DFT results

Within PBEsol, the Σ11 (113)[1-10] symmetric tilt grain boundary in fluorite NiSi2 (pulled along its normal at 0 K with the lateral lattice held, 42-site bicrystal 3.8 Å across at its narrowest with boundaries 12 Å apart) (remark: not checked against measurements; the boundary gave way in part first, so it may depend much on the loading steps) is found to have an ideal tensile strength change with respect to the single crystal strained the same way in a minimal cell of -22.8 %.